Compound  Case  Theory  Shortest distance from the molecule's H to the surface's Zr [Å]  Net Bader charge of the adsorbed molecule [e]
hydroxylated monoclinic ZrO2(-111), with 4.5 bridging OH per nm², carrying the product of Mo(CO)6 → Mo(CO)5* + CO  H2 adsorbed, 1.33 nm² periodic slab model  r2SCAN+rVV10  2.60  0.00